At the DFT-HSE06 level, CaAg<sub>5</sub>Mg in I-4m2, no. 119 shows a density of states within about 0.2 eV of the Fermi level of 0.335 states/eV per atom.